DFT results

orthorhombic Co2 Fe1 Ge2 Mn1 (No. 26) ((1,1) superlattice) was studied in PBEsol, where its mean density of states in a window of roughly ±0.4 eV centred on EF equals 0.828 states/eV per atom, its electron spin polarization in an energy window around EF equals -39.00 % and its largest local magnetic moment (spin contribution) equals 2.951 μ_B.
hexagonal gadolinium(III) hydride (No. 194) was studied in HSE06, where its net magnetization equals 1.75 μB/atom.